Computed values

compound; system; theory; remark; shortest bond length C-H [Å]; longest bond length C-H [Å]; bond length C-N [Å]; height above the adsorbate-free surface's top heavy atom [Å]
non-crystalline SiO₂ carrying 4.1 OH per nm² of surface; "C atom (in a molecule with no bond to the surface; bonded to 3 H and N; one of 4 alike) of intact adsorbed Zr(NEtMe)4, surface coverage 0.69 nm⁻²"; r²SCAN+rVV10; "one small patch, and a learned potential made the glass; the surface is metastable, as it has a lower form; at best metastable, as a reacted form is lower"; 1.09; 1.10; 1.47; 1.9